| formula | space group | method | result |
|---|---|---|---|
| cubic VRuIrGa intermetallic | F-43m | DFT (LDA) | lowest Γ-point phonon frequency excluding acoustic modes (imaginary reported as negative) 171.7 cm⁻¹ |
| tetragonal Li2PbGeSe4 | I-42m | DFT-PBEsol | elastic constant C13 30.06 GPa; elastic constant C33 46.76 GPa; elastic constant C44 18.36 GPa; VRH Poisson's ratio 0.308; vL (polycrystal) 3.398 km/s; aggregate shear-wave velocity VS 1.789 km/s |